C on O's site in HfSiO4 [I41/amd] was studied in DD-RSH-CAM (remark: an unsure finite-size correction), where its ε(4+/6+) − E_v equals 2.58 eV and its E_c − ε(4+/6+) equals 6.29 eV.